Simulation summary

When Ba6SrNi2O9 in I4mm is calculated with r2SCAN+U, the density is 5.96 g/cm³ and the energy above competing phases is 31 meV/atom.

We ran r2SCAN+rVV10 on ZnBeS2 in R3m and found that its bulk modulus is 88 GPa.

When the CsDySiS4 (100) surface in P212121 is calculated with r2SCAN+rVV10 (remark: 4f levels left out), the ionization energy is 3.96 eV.

When Sc4Si3 in I-43d is calculated with DFT-r2SCAN, the mean absorption of a small sphere in water from 400 to 700 nm is 15.7 μm² per μm³.